Formula & Symmetry & System & Method & Result \\
\hline
MgB2GeO6 & R-3 & - & MACE-MPA-0 (machine-learned potential) & volume 9 Å³/atom \\
ZnPb4S5 & R-3m & - & MACE-MPA-0 (machine-learned potential) & volume 25 Å³/atom \\
CsRb2BiO4 & I-42m & - & HSE06 & density 4.708 g/cm³; mean distance to the nearest neighbour 2.362 Å; lattice constant a 6.904 Å; lattice constant c 8.537 Å; mean distance from the Bi site to its 4 nearest neighbours 1.996 Å \\
PuGe2 & C2/c & +0.75% uniaxial strain parallel to [001] & PBEsol & lattice constant c 8.383 Å \\